Simulation summary

Ta6MnNi2 in I4/mcm
functional: r²SCAN
mass density: 14.80 g/cm³
energy above the convex hull of competing phases: 59 meV per atom
cohesive energy (E_coh): 6.84 eV/atom
total density of states (TDOS) at EF: 0.84 per eV per atom

SiPN3 in C2/c
functional: r²SCAN
mass density: 4.00 g/cm³
energy above the convex hull of competing phases: 104 meV per atom
cohesive energy (E_coh): 5.20 eV/atom

Ta4Co3 in I-43d
functional: PBE
mass density: 13.88 g/cm³
energy above the convex hull of competing phases: 363 meV per atom
cohesive energy (E_coh): 6.70 eV/atom
total density of states (TDOS) at EF: 1.44 per eV per atom

Mn2CrBr6 in Pnnm
functional: r2SCAN+U+rVV10
mass density: 4.50 g/cm³
energy above the convex hull of competing phases: 46 meV per atom

TlScZr2S6 in P63/mcm
functional: r2SCAN+rVV10
mass density: 3.82 g/cm³
energy above the convex hull of competing phases: 15 meV per atom
cohesive energy (E_coh): 5.41 eV/atom

TlBa2TaO6 in Fm-3m
functional: r²SCAN
mass density: 8.38 g/cm³
cohesive energy (E_coh): 5.79 eV/atom

MgSn7 in I4/mmm
functional: PBE
mass density: 6.54 g/cm³
cohesive energy (E_coh): 2.93 eV/atom
total density of states (TDOS) at EF: 0.54 per eV per atom

BeAl2Se4 in I-4
functional: PBE
mass density: 3.94 g/cm³
energy above the convex hull of competing phases: 9 meV per atom
cohesive energy (E_coh): 3.85 eV/atom

gamma-NaFeO2
functional: r²SCAN
mass density: 3.34 g/cm³
energy above the convex hull of competing phases: 10 meV per atom
cohesive energy (E_coh): 4.64 eV/atom
measured: NaFeO2 (phase not stated): density = 4.05 g/cm³

VSiP in P4/nmm
functional: LDA
mass density: 4.80 g/cm³
total density of states (TDOS) at EF: 0.18 per eV per atom

NiGe2 in Fm-3m
functional: r²SCAN
mass density: 7.39 g/cm³
energy above the convex hull of competing phases: 63 meV per atom
cohesive energy (E_coh): 4.25 eV/atom
total density of states (TDOS) at EF: 0.34 per eV per atom

BiHgO2I in Pbcn
functional: r2SCAN+D4
mass density: 8.48 g/cm³
energy above the convex hull of competing phases: 45 meV per atom

Li3NiF6 in C2/m
functional: r2SCAN+U
mass density: 3.45 g/cm³
energy above the convex hull of competing phases: 35 meV per atom

CrSi in P2_13
functional: r²SCAN
mass density: 5.41 g/cm³
energy above the convex hull of competing phases: 70 meV per atom
cohesive energy (E_coh): 4.25 eV/atom
total density of states (TDOS) at EF: 0.58 per eV per atom
measured: density = 5.43 g/cm³ (pycnometry)

anti-Ruddlesden–Popper Ca4As2O, nonmagnetic calculation
functional: r²SCAN
mass density: 3.42 g/cm³
cohesive energy (E_coh): 4.37 eV/atom

NbW8Mn in R3m
functional: r²SCAN
mass density: 16.97 g/cm³
energy above the convex hull of competing phases: 71 meV per atom
cohesive energy (E_coh): 7.30 eV/atom
total density of states (TDOS) at EF: 0.42 per eV per atom

Rb3PdH5 in P4/mbm
functional: r²SCAN
mass density: 3.40 g/cm³
energy above the convex hull of competing phases: -1 meV per atom
cohesive energy (E_coh): 2.33 eV/atom

K3Ag3Sb2 in I-43m
functional: r²SCAN
mass density: 4.56 g/cm³
energy above the convex hull of competing phases: 168 meV per atom
cohesive energy (E_coh): 2.29 eV/atom

Li7Rh in P6_3/mmc
functional: r²SCAN
mass density: 1.98 g/cm³
energy above the convex hull of competing phases: 44 meV per atom
cohesive energy (E_coh): 2.06 eV/atom
total density of states (TDOS) at EF: 0.33 per eV per atom

RbBiO3 in R-3, nonmagnetic calculation
functional: r²SCAN
mass density: 6.19 g/cm³
cohesive energy (E_coh): 3.57 eV/atom

spinel Mn2CrO4 in Fd-3m
functional: r²SCAN
mass density: 4.89 g/cm³
energy above the convex hull of competing phases: 222 meV per atom
cohesive energy (E_coh): 5.04 eV/atom
total density of states (TDOS) at EF: 0.01 per eV per atom

LaIr2SnSi in P4/nmm
functional: r²SCAN
mass density: 11.46 g/cm³
energy above the convex hull of competing phases: 2 meV per atom
cohesive energy (E_coh): 6.15 eV/atom
total density of states (TDOS) at EF: 0.43 per eV per atom

KNaTe in Pnma
functional: PBE
mass density: 3.01 g/cm³
energy above the convex hull of competing phases: -27 meV per atom
cohesive energy (E_coh): 2.47 eV/atom

HfIrSe4 in P2/m
functional: r²SCAN
mass density: 8.06 g/cm³
energy above the convex hull of competing phases: 108 meV per atom
cohesive energy (E_coh): 4.81 eV/atom
total density of states (TDOS) at EF: 0.62 per eV per atom

B2 UAs
functional: PBE
mass density: 12.00 g/cm³
energy above the convex hull of competing phases: 144 meV per atom
cohesive energy (E_coh): 5.21 eV/atom
total density of states (TDOS) at EF: 1.22 per eV per atom
measured: UAs (Fm-3m): cohesive energy = 1046 kJ/mol (heats of formation); UAs (face-centred cubic, Fm-3m): density = 10.77 g/cm³

Mn(BF4)F in P-1
functional: r2SCAN+U
mass density: 3.07 g/cm³

CeTcSi2 in P-1
functional: PBE
mass density: 6.58 g/cm³
energy above the convex hull of competing phases: 27 meV per atom
cohesive energy (E_coh): 5.77 eV/atom
total density of states (TDOS) at EF: 1.17 per eV per atom

TaMnPt2Sn2 in P-4m2
functional: r²SCAN
mass density: 11.80 g/cm³
energy above the convex hull of competing phases: -20 meV per atom
cohesive energy (E_coh): 5.41 eV/atom
total density of states (TDOS) at EF: 0.24 per eV per atom

rocksalt CaTe
functional: PBE
mass density: 4.26 g/cm³
energy above the convex hull of competing phases: -871 meV per atom
cohesive energy (E_coh): 3.82 eV/atom
measured: density = 4.33 g/cm³ (B1), cohesive energy = 662 kJ/mol (heats of formation)

CrSBr in Pmmn
functional: r²SCAN
mass density: 3.86 g/cm³
energy above the convex hull of competing phases: -13 meV per atom
cohesive energy (E_coh): 3.67 eV/atom
measured: density = 4.148 g/cm³ (single crystal, 100 K, single-crystal XRD)

La2SnS5 in Pbam
functional: r²SCAN
mass density: 5.07 g/cm³
energy above the convex hull of competing phases: -12 meV per atom
cohesive energy (E_coh): 5.02 eV/atom

Hf3Cd in Pm-3n
functional: r²SCAN
mass density: 12.64 g/cm³
cohesive energy (E_coh): 5.01 eV/atom
total density of states (TDOS) at EF: 0.868 per eV per atom